Computed values

Calculations on hexagonal ZrSe2 (zirconium diselenide) (P63mc) with r²SCAN+rVV10 yield an effective hole mass parallel to the ab plane of 0.74 m_e and a c-axis hole effective mass of 0.38 m_e.
With r²SCAN+rVV10, we obtain for triclinic C12H14O3 (P-1) a hole mass 16° off the (010) normal of 3.4 m_e and a m_h at 10° to [100] of 12 m_e.
Calculations on monoclinic CrTa2S6 (C2/m) with r²SCAN+rVV10 yield a hole effective mass along b of 0.13 m_e, a m_h at 4° to [100] of 12 m_e and a m_h* (4° from c*) of 47 m_e.
Calculations on trigonal Bi4In2S9 (P-3c1) with r²SCAN+rVV10 yield an effective hole mass parallel to the ab plane of 1.0 m_e and a c-axis hole effective mass of 0.48 m_e.
Calculations on tetragonal FeNbO4 (iron(III) niobate) (I-4m2) with r²SCAN+U yield an effective hole mass parallel to the ab plane of 2.6 m_e and a c-axis hole effective mass of 1.7 m_e.
Calculations on RbSr2Cr2F11 (I4/mmm) with r²SCAN+U yield an effective hole mass parallel to the ab plane of 18 m_e.
Calculations on Cs3WCl7 (P4/mbm) with r²SCAN+U+rVV10 yield an effective hole mass parallel to the ab plane of 29 m_e and a c-axis hole effective mass of 3.7 m_e.
With r²SCAN+rVV10, we obtain for orthorhombic Sr2ZnAsP (Cmc21) a hole effective mass along the a axis of 0.21 m_e, a hole effective mass along b of 0.79 m_e and a c-axis hole effective mass of 1.2 m_e.
With DFT-r2SCAN, we obtain for tetragonal LaAuOSe (P4bm) an effective hole mass parallel to the ab plane of 0.59 m_e and a c-axis hole effective mass of 1.7 m_e.
With DFT-r2SCAN, we obtain for monoclinic PrCuSe2 (P21/c) an effective mass of holes in a direction inclined at 8° to [101] of 0.30 m_e, an effective mass of holes in a direction inclined at 12° to [10−1] of 1.0 m_e and a hole effective mass along b of 1.2 m_e.
With r²SCAN+rVV10, we obtain for triclinic C20H10O18Sm2 (P-1) an effective mass of holes at 2° to the b-axis of 4.6 m_e.
With DFT-r2SCAN, we obtain for DyCo(CN)6 (P63/mmc) an effective hole mass parallel to the ab plane of 9.6 m_e and a c-axis hole effective mass of 2.2 m_e.
Calculations on orthorhombic LaScO2Te (Cmcm) with DFT-r2SCAN yield a hole effective mass along the a axis of 0.37 m_e, a c-axis hole effective mass of 0.39 m_e and a hole effective mass along b of 2.7 m_e.
With DFT-r2SCAN, we obtain for tetragonal Na2LiPS4 (I-42m) an effective hole mass parallel to the ab plane of 1.1 m_e and a c-axis hole effective mass of 2.3 m_e.
With DFT-r2SCAN, we obtain for tetragonal Ti2FePdBi2 (I-42d) an effective hole mass parallel to the ab plane of 0.66 m_e and a c-axis hole effective mass of 19 m_e.
Calculations on monoclinic Ba3Bi2Se6 (C2/m) with r²SCAN+rVV10 yield a hole effective mass along b of 2.4 m_e, a hole effective mass along the a axis of 2.4 m_e and an out-of-plane hole effective mass (⊥ ab) of 18 m_e.